{"compound": "zinc-blende SiGe", "space_group": "F-43m", "system": "Sb on Si's site next to interstitial F, an ordered alloy, charge 0", "method": "DFT-r2SCAN", "remark": "such values missed their lab check; one k-point can split like atoms by about 0.3 eV", "initial-state Ge 2p binding-energy shift from the perfect crystal (one atom 2.4 Å from the defect's centre) [eV]": 0.07, "initial-state Ge 2p binding-energy shift from the perfect crystal (mean over 2 atoms 2.5 Å from the defect's centre) [eV]": 0.28, "initial-state Si 2p binding-energy shift from the perfect crystal (one atom 2.7 Å from the defect's centre) [eV]": 0.28, "initial-state Si 2p binding-energy shift from the perfect crystal (mean over 2 atoms 3.1 Å from the defect's centre) [eV]": -0.01, "initial-state Ge 2p binding-energy shift from the perfect crystal (mean over 2 atoms 3.7 Å from the defect's centre, the lower in value of 2 sorts there) [eV]": -0.26, "initial-state Ge 2p binding-energy shift from the perfect crystal (one atom 3.7 Å from the defect's centre, the higher in value of 2 sorts there) [eV]": -0.03}
{"compound": "hexafluoroacetylacetone (enol) adsorbed on bare wurtzite ZnO(10-10)", "system": "molecular adsorbate, areal density 0.75 nm⁻²", "method": "RPBE-D3//r2SCAN+rVV10", "remark": "not checked against measurements; at best metastable, as a reacted form is lower in r2SCAN+rVV10", "adsorption energy (negative if bound) [eV]": -1.36}
{"compound": "Ni2Al3 growth by thermal ALD from nickel N,N'-dimethylacetamidinate, Ni(Me-amd)2, and then Al(CH3)3 on aluminum-terminated Ni2Al3(10-11)", "system": "doses: 10 Pa for 2 s then 100 Pa for 10 s, with 5 s purges, Me-amd: N,N'-dimethylacetamidinate", "method": "a mean-field microkinetic model on RPBE//rev-vdW-DF2 (worse than guessing on published processes)", "remark": "this model missed its lab check; growth from the precursor alone may be false; the precursor already loosens a ligand as it lands; the model has no sink for the precursor's carbon, so any that stays limits growth; saturation is unsure, as dense layers rebuild the surface; no growth of Ni2Al3, with solid C favoured; that may be false, as this functional puts deposition too far uphill; not yet steady; a gap in growth may be false, as a full layer can jam in the model", "net Al growth per cycle (200 °C) [atoms/nm²]": 0.0094, "net Ni growth per cycle (200 °C) [atoms/nm²]": 0.00}
{"compound": "bare monoclinic ZrO2(001) substrate", "system": "ordered monolayer of the alcohol C10H5F17O (R-OH → RO* + H*, R = 1H,1H,2H,2H-perfluorodecyl, H* on a surface anion), coverage 1.86 molecules nm⁻², 1 per surface cell", "method": "r2SCAN+rVV10 on rev-vdW-DF2 geometries", "remark": "not checked against measurements; the surface may rebuild to a lower form; the reference surface relaxed to a lower form", "reaction energy per molecule (from the uncoated surface and the gas, negative if favourable) [eV]": -3.17}
{"compound": "baddeleyite-type HfO2", "system": "W_Hf–H_i complex, charge +1, spin 1, about C1 symmetry, nucleus: O with 1 H at 0.98 Å, 1 W at 2.15 Å and 2 Hf at 2.20 to 2.25 Å, 2.15 Å from the atom with the most spin", "method": "r2SCAN on HSE06 geometries", "remark": "in a test radical the isotropic part was over 25% off the all-electron value", "isotropic ¹⁷O hyperfine coupling a [MHz]": 0.20, "axial ¹⁷O hyperfine coupling b (A∥ = a + 2b) [MHz]": 0.79}
{"compound": "gaseous HfCl3(OMe)", "system": "name: trichloro(methoxo)hafnium", "method": "binary-encounter-Bethe (BEB) theory on G0W0 levels//ωB97X-D3(BJ)", "remark": "not checked against measurements", "total electron-impact ionization cross section at 100 eV [Å²]": 18.1, "total electron-impact ionization cross section at 200 eV [Å²]": 14.2, "total electron-impact ionization cross section at 500 eV [Å²]": 8.31, "total electron-impact ionization cross section at 1000 eV [Å²]": 5.02}
{"compound": "MoO2Br2* → MoOBr2* + O* on Mo(321) precovered with 12.6 NH/nm²", "system": "cell cross-section 1.11 nm^2", "method": "RPBE//rev-vdW-DF2", "remark": "it may split as it lands; a ligand has nearly left the adsorbed molecule; the barrier may be far too high, as the top wasn't joined to the reactant; no saddle, as the path falls straight to the products", "energy of the proposed path's top above the adsorbed reactant [eV]": 0.47}
{"compound": "homogeneous gas reaction in which TaI5 and TiCl4 swap ligands to yield TaClI4 and TiCl3I", "method": "ωB97X-D3(BJ)", "Ta-I distance (reacting bond in the first reactant) [Å]": 2.61, "Ta-I Mayer bond order (reacting bond in the first reactant)": 1.26, "Hirshfeld charge on the Ta in the first reactant [e]": 0.34, "Ti-Cl distance (reacting bond in the second reactant) [Å]": 2.16, "Ti-Cl Mayer bond order (reacting bond in the second reactant)": 1.20, "Hirshfeld charge on the Ti in the second reactant [e]": 0.42}
{"compound": "zinc-blende GaAs", "space_group": "No. 216", "system": "Se_As–Si_As complex, charge 0, Cs symmetry, local vibrational mode: the highest of 3", "method": "DFT-r2SCAN", "isotope shift of the harmonic wavenumber (³⁰Si in place of ²⁸Si at the defect's Si) [cm-1]": -10.7}
{"compound": "bare Al(111) slab", "system": "surface Al atom (bonded to 8 Al, and to C of the adsorbate; 0.3 Å above the adsorbate-free surface's top heavy atom) beside intact adsorbed hexafluorobutadiene, coverage = 0.91/nm2", "method": "r2SCAN+rVV10", "remark": "at best metastable, as a reacted form is lower", "shortest bond length Al-Al [Å]": 2.83, "longest bond length Al-Al [Å]": 3.01, "bond length Al-C (to the adsorbate) [Å]": 2.10}
{"compound": "a bilayer of GaSe-type GaInS2 (S-In-Ga-S from the bottom) on PtSe2 sliding from AbC AbbA to AbC BccB stacking", "system": "sites lettered from the bottom, anions in capitals, strained to a common lattice", "method": "HSE06-D3(BJ) on r2SCAN+rVV10 geometries", "remark": "not checked against measurements", "change in the electrostatic potential step (vacuum above minus below) [mV]": -69.8, "switchable 2D polarization (half the magnitude of the change in the vertical dipole per area) [pC/m]": 0.309}
{"compound": "InGaZnO4 (amorphous, low density, 5.24 g/cm³)", "system": "O atom (bonded to 1 In and 2 Zn; to 2 In and 2 Zn without the defect; 1.92 Å from the defect) at an O vacancy with one H 2.3 Å away (charge +1; as H on metal; the missing O was bonded to 1 In, 1 Ga and 1 Zn; the metals nearest to the vacant site are In at 2.1 Å, Zn at 2.4 Å, Ga at 3.3 Å, In at 3.5 Å and Zn at 3.7 Å)", "method": "DFT-r2SCAN", "remark": "not checked against measurements; a learned potential made the glass; includes a lasting rearrangement of the glass; without the cell's charged background, about 0.2 eV higher per unit of positive charge; with the core hole its sign may differ", "initial-state O 1s binding-energy shift (relative to its element's mean in the defect-free film) [eV]": -0.09, "initial-state O 1s binding-energy shift (relative to the same atom without the defect) [eV]": 0.19}
{"compound": "amorphous In-Ga-Zn oxide (In:Ga:Zn = 4:2:3)", "system": "O atom (neighbours Ga at 1.93 Å (which has 3 O), Zn at 2.06 Å (5 O), In at 2.11 Å (6 O), In at 2.30 Å (6 O); 3.07 Å from the defect) at an O vacancy (charge 0; the missing O was bonded to 1 In, 1 Ga and 1 Zn; nearest metals Ga at 1.7 Å, Zn at 1.9 Å, In at 2.4 Å, Zn at 3.0 Å and Zn at 3.5 Å)", "method": "HSE06 ΔSCF on r2SCAN geometries", "remark": "not checked against measurements; a learned potential made the glass", "core-level O 1s binding-energy shift (relative to its element's mean in the defect-free film) [eV]": -0.33}
{"compound": "ZrB2", "space_group": "P6/mmm", "system": "Mg on Zr's site", "method": "PBEsol on r2SCAN geometries", "remark": "not checked against measurements; may not be converged with the cell's size", "solution energy (against bulk Mg and bulk Zr) [eV]": 2.95}
{"compound": "amorphous In-Ga-Zn oxide (In:Ga:Zn = 1:2:1)", "system": "Zn atom (bonded to 4 O at 1.95 to 2.07 Å), defect-free, quenched sample 5", "method": "DFT-r2SCAN", "remark": "such values missed their lab check; a learned potential made the glass", "quadrupole coupling C_Q of ⁶⁷Zn [MHz]": -20.8, "field-gradient asymmetry η": 0.71}
{"compound": "gas-phase dissociative electron attachment e⁻ + Se(OiPr)2 → Se(OiPr) + OiPr⁻", "method": "B2GP-PLYP-D3(BJ)//ωB97X-D3(BJ)", "remark": "not checked against measurements", "thermochemical threshold energy at 0 K [eV]": 0.71}
{"compound": "isolated Co adatom on 2 ML of pseudomorphic Co on Rh(111)", "method": "DFT-PBEsol", "remark": "not checked against measurements; it's partly embedded in the top layer; the added element's arrangement is assumed", "hopping diffusion barrier in the easiest direction [eV]": 0.341}
{"compound": "ferroelectric o-phase (Pca21) ZrO2 (001) layer between two grounded N-terminated HfN (111) contacts", "system": "slab spanning 8 cation planes, NaCl-structure HfN constrained to the film's in-plane lattice, one domain, abrupt interfaces, P referenced to cubic fluorite and directed away from the interface where plane numbering starts", "method": "r2SCAN+rVV10", "remark": "not checked against measurements; an electrode reconstructed", "density of states at the Fermi level in cation plane 1 [per eV per cation]": 9.8e-05, "density of states at the Fermi level in cation plane 2 [per eV per cation]": 5.9e-06, "density of states at the Fermi level in cation plane 3 [per eV per cation]": 4.6e-07, "density of states at the Fermi level in cation plane 4 [per eV per cation]": 2.8e-07, "density of states at the Fermi level in cation plane 5 [per eV per cation]": 3.2e-06, "density of states at the Fermi level in cation plane 6 [per eV per cation]": 3.9e-05}
{"compound": "O interstitial near the amorphous Al2O3/amorphous In3GaZn2O8 interface", "system": "1.5 Å into the amorphous Al2O3 from interface 2, bonded to 2 O in charge +2 and to 2 Al + 1 Ga in charge -2, EF at the VBM of amorphous In3GaZn2O8, vs. O2 molecules", "method": "HISS", "remark": "one site in one model; the defect moves or rebonds away from this site; its depth differs with its charge; not checked against measurements", "formation energy (charge -2) [eV]": 4.52}
{"compound": "amorphous Ga-Zn oxide (Ga:Zn = 5:1)", "system": "O atom (neighbours Ga at 1.84 Å (which has 4 O), Ga at 1.84 Å (4 O), Zn at 2.06 Å (4 O); 2.35 Å from the defect) at an O vacancy (charge +2; the missing O was bonded to 3 Ga and 1 Zn; nearest metals Zn at 2.3 Å, Ga at 2.4 Å, Ga at 2.5 Å, Ga at 2.6 Å and Ga at 3.2 Å), 1 eV broadening, energy scale calibrated to ZnO's measured peak", "method": "LAK with a full core hole on r2SCAN geometries", "remark": "not checked against measurements; a learned potential made the glass; includes a lasting rearrangement of the glass", "peak cross-section of the O K-edge absorption (1st of 3 peaks) [Mb]": 1.01, "peak cross-section of the O K-edge absorption (2nd of 3 peaks) [Mb]": 1.13, "peak cross-section of the O K-edge absorption (3rd of 3 peaks) [Mb]": 0.38}
{"compound": "t-HfO2:Lu (P42/nmc) with 6.25% Lu on the cation sublattice and 1.56% charge-compensating V_O on the O sublattice", "system": "coherent with the (111) plane of the polar phase at 0% biaxial strain, in its own most stable orientation, one SQS supercell (Hf30Lu2O63)", "method": "DFT (LDA)", "remark": "not checked against measurements", "mean optical permittivity": 5.14}
{"compound": "cubic SrTiO3", "space_group": "Pm-3m", "system": "interstitial Pd", "method": "DFT-r2SCAN", "remark": "this charge state isn't settled", "distance from the Pd atom to its nearest neighbour, O (charge +4) [Å]": 1.96}
{"compound": "single In adatom at an A step (with a square microfacet) of Pt(111)", "method": "transition-state theory on RPBE with PBEsol's prefactor", "remark": "the same calculation in r2SCAN+rVV10 missed its lab check on barriers; the prefactor is assumed, and may be tenfold off", "rate per path of descending the step by exchange (25 °C) [s⁻¹]": 110, "rate per path of descending the step by exchange (100 °C) [s⁻¹]": 11000, "rate per path of descending the step by exchange (250 °C) [s⁻¹]": 2.3e+06, "rate per path of descending the step by exchange (400 °C) [s⁻¹]": 4.4e+07}
{"compound": "HfZrO4", "space_group": "Pc", "system": "F on O's site next to W on Hf's site, polar orthorhombic phase, Hf and Zr in alternate (001) planes, charge -1, spin 1, on the O site with 2 Hf and 1 Zr at a mean 2.11 Å, about C1 symmetry, nucleus: F with 1 Zr at 2.29 Å, 1 Hf at 2.30 Å, 1 W at 2.32 Å and 2 O at 2.52 to 2.58 Å, part of the defect, 2.32 Å from the atom with the most spin", "method": "r2SCAN on HSE06 geometries", "net spin on the atom (in its Voronoi cell) [electrons]": 0.043}